| Crystal | Space group | System | Functional | Remark | Result |
|---|---|---|---|---|---|
| zinc-blende SiGe | - | Sb_Si center, 1 in every 16 substituted | r²SCAN | - | substitution energy 1.08 eV |
| I1 Na1 O4 | C2/c, #15 | - | PBEsol | doubtful: it relaxed to a cell whose proportions differ from the given one's by over 8% | theoretical widest gap near the Fermi level 2.158 eV; theoretical gap between filled and empty levels 1.820 eV |
| (010)-oriented Hf1 N3 Nb1 Zr1 surface | Imm2, #44 | 4.5 Å slab | PBE | - | mean distance to the nearest neighbour 2.210 Å; distance between the film's outermost nuclei 2.663 Å; shortest distance between two atoms 2.132 Å |
| As1 Cd1 Ge1 N1 | P3m1, #156 | neutral V_Ge center, periodic cell with 36 atoms | PBE | doubtful: the moment doesn't fit the electron count, so bands are partly filled on this k-mesh | net spin moment of the cell 1.25 μB; largest spin moment on one atom 0.336 μB |